Computed values

ordered Cs0.5K0.5Cl (R-3m) by r²SCAN+rVV10 => Cs 5p electron count per atom (filled states) 6.0, centroid of the occupied Cs 5p PDOS (E_VBM = 0) -5.91 eV, K 3p electron count per atom (filled states) 6.0, centroid of the occupied K 3p PDOS (E_VBM = 0) -10.84 eV, Cl 3p electron count per atom (filled states) 5.8, centroid of the occupied Cl 3p PDOS (E_VBM = 0) -0.36 eV
Tl3Rh3NpS8 (R-3m) by DFT (r2SCAN) => Np magnetic moment 2.82 Bohr magnetons